DFT results

C_Se in free-standing monolayer Janus 2H-WSSe | HSE (remark: such sites, shapes and spins missed their lab check) | total magnetic moment (spin only) in charge state 0: 0.0 Bohr magnetons | shortest C–W bond length, charge state 0: 2.01 angstrom | net Bader charge of C in the 0 charge state: -1.05 e | total magnetic moment (spin only) in charge state -1: 1 Bohr magnetons | shortest C–W bond length, charge state -1: 2.04 angstrom | net Bader charge of C in the -1 charge state: -1.11 e
CuAl2 (I4/mcm, #140), 0.2 at.% excess Al | PBEsol + transition-state theory with r2SCAN vibrations (remark: the same calculation in r2SCAN missed its lab check on diffusion in compounds; a lower path may exist) | activation energy for net-transport (non-tracer) diffusion of Cu along the c axis at 300 °C: 1.20 eV | log10 D_Cu (cm²/s) at 100 °C, ∥ c, net transport, not tracer: -18.7 | log10 D_Cu (cm²/s) at 300 °C, ∥ c, net transport, not tracer: -13.0 | log10 D_Cu (cm²/s) at 400 °C, ∥ c, net transport, not tracer: -11.4
4L-MoS2 (AbA BcB CaC AcA), sites lettered from the bottom, anions in capitals | rev-vdW-DF2 with spin-orbit coupling (remark: not checked against measurements) | absolute Γ-point VBM position (referenced to the vacuum above): -5.581 eV | contribution of layer 1 from the bottom to the valence band maximum: 6 % | contribution of layer 2 from the bottom to the valence band maximum: 34 % | contribution of layer 3 from the bottom to the valence band maximum: 48 % | contribution of layer 4 from the bottom to the valence band maximum: 13 % | CBM energy at 0.53 of the distance from Γ to K, referenced to the top-surface vacuum level: -4.629 eV
methylated a-SiO2 slab modeling SiOCH, bearing 2.8 Si-CH3 groups and 1.4 OH groups per nm², MoF6 adsorbed, 1.45 nm² cell | transition-state theory on r2SCAN+rVV10 (remark: not checked against measurements; one patch of a glass that a learned potential made; the slab may have a lower form) | Arrhenius activation energy of molecular desorption at 250 °C: 0.42 eV | log10 of the attempt frequency for molecular desorption in s⁻¹ at 250 °C: 15.5 | log10 of the molecular desorption rate constant in s⁻¹ at 150 °C: 10.5 | log10 of the molecular desorption rate constant in s⁻¹ at 250 °C: 11.5 | log10 of the molecular desorption rate constant in s⁻¹ at 350 °C: 12.1 | log10 of the molecular desorption rate constant in s⁻¹ at 450 °C: 12.5
Ga substituting for In, with extra H, close to the interface of amorphous Al2O3 with bixbyite-type In2O3(001), 3.7 Å into the bixbyite In2O3 from interface 1 | HSE (remark: one site in one model) | total spin moment in charge state +1: 0.00 Bohr magnetons
O⁻ + CrOF dissociation channel of isolated CrO2F⁻ | ωB97M-V//ωB97X-D3(BJ) (remark: not checked against measurements; unsure, as CCSD(T) disagrees; the double hybrid and the other functionals disagree) | dissociation energy D_0: 6.06 eV
amorphous 1:4:1 indium-gallium-zinc oxide, Ga atom (bonded to 5 O; 3.35 Å from the defect) at an O vacancy (charge +2; the missing O was bonded to 1 In and 2 Ga; nearest metals Ga at 1.7 Å, Ga at 2.1 Å, In at 2.8 Å, Zn at 3.0 Å and Ga at 3.4 Å) | r²SCAN (remark: not checked against measurements; a learned potential made the glass; without the cell's charged background, about 0.2 eV higher per unit of positive charge; with the core hole its sign may differ) | ΔEB(Ga 1s, initial state) with respect to the pristine-film Ga average: 0.40 eV | defect-induced initial-state shift in the Ga 1s binding energy of the same atom: 0.30 eV
gas-phase reaction CoCp(CO)2 + C6H5OH → Co(OC6H5)(CO)2 + CpH, second reactant: a molecular model of a phenolic hydroxyl; surface modeled: an oxidised carbon mask, or a resist | ωB97M-V//ωB97X-D3(BJ) (remark: not checked against measurements; part of the path wasn't followed, so the barrier may be higher) | ΔH‡(298 K) relative to separated reactants on the singlet surface: 138.9 kJ/mol
Zr5Sn3N (P63/mcm), r2SCAN structure | PBEsol + Boltzmann transport with a constant relaxation time (remark: the same calculation in r2SCAN missed its lab check on Hall coefficients for a constant mean free path) | ordinary Hall coefficient for B ∥ a and ωcτ ≪ 1 at 295 K (RH < 0 for electrons): 1.30 ×10⁻¹⁰ m³/C | initial slope dρ_H/dB of the ordinary Hall resistivity at 295 K for B ∥ c (negative if electron-like): 0.165 ×10⁻¹⁰ m³/C | orientationally averaged weak-field ordinary Hall coefficient at 295 K: 0.925 ×10⁻¹⁰ m³/C
CH3CH2CH* → CH3CH2C* + H* on the Si-terminated C54-TiSi2(111) surface | rev-vdW-DF2 | breaking C-H bond distance at the TS: 1.66 angstrom | magnitude of the imaginary vibrational wavenumber at the saddle point, slab kept rigid: 907 1/cm | net Bader charge of the adsorbate at the transition state: -1.71 e | ΔZPE‡ (forward): -0.14 eV
a 6-layer stack of WS2 in AbA BcB AbA BcB AbA BcB stacking, sites lettered from the bottom, anions in capitals | r2SCAN+rVV10 (remark: not checked against measurements) | average electrostatic potential at the atoms of layer 5 relative to those of layer 4 (layers numbered from the bottom): 54.0 mV | net electron transfer from layer 4 to the overlying layer 5: -1.73 ×10¹² cm⁻² | average electrostatic potential at the atoms of layer 6 relative to those of layer 5 (layers numbered from the bottom): -60.3 mV | net electron transfer from layer 5 to the overlying layer 6: 1.72 ×10¹² cm⁻²
Ca-Hf co-doped wurtzite Al0.67Sc0.33N with 8.33% Ca and 8.33% Hf on the cation sites, stress-free, one quasi-random Al24Sc16Hf4Ca4N48 cell, single domain | HSE (remark: not checked against measurements) | stiffness tensor element c11: 268 GPa | stiffness tensor element c12: 149 GPa | stiffness tensor element c13: 131 GPa | stiffness tensor element c33: 149 GPa | stiffness tensor element c44: 101 GPa
corundum (Al2O3), copper on the aluminum site, charge -1, spin 1/2, about C1 symmetry, nucleus: Cu with 6 O at 1.92 to 2.16 Å, part of the defect and with the most spin | HSE (remark: not checked against measurements) | e²Qq/h for ⁶³Cu: -155 MHz | EFG asymmetry parameter η: 0.11
neutral complex [Ni(C3H2O4)(H2O)4] in water, octahedral, triplet, ligand bound by 2 carboxyl O; ligand, in any protonation state: malonate | ωB97M-V/SMD//B3LYP-D4 with no outer waters | energy of the highest occupied molecular orbital: -9.635 eV | LUMO level (possibly a diffuse orbital): 0.567 eV | solvation energy from a continuum solvent model: -269.6 kJ/mol | electric dipole moment (μ): 20.13 D
nitrogen substituting for oxygen in amorphous indium gallium zinc oxide (In:Ga:Zn = 2:3:1), at an O site originally bonded to Ga at 1.87 Å, In at 2.12 Å, In at 2.14 Å | HSE06 (relaxed in HSE06) (remark: a learned potential made the glass; not checked against measurements, and a related check on crystals missed; one site in one model) | (+1/0) donor level below the conduction band: 0.63 eV | (0/−1) acceptor level below the conduction band: 0.84 eV | (+1/−1) transition level above the valence band: 1.95 eV | (+1/0) donor level above the valence band: 2.06 eV | (0/−1) acceptor level above the valence band: 1.84 eV
gas-phase dissociative ionization e⁻ + GaMe2(NHtBu) → GaMe2⁺ + NHtBu + 2 e⁻ | ωB97M-V//ωB97X-D3(BJ) (remark: not checked against measurements) | reaction threshold energy from thermochemistry at 0 K: 9.58 eV